{"compound": "cubic perovskite RbVF3", "method": "r2SCAN+U and HSE06", "ω_LO,max [1/cm]": 524}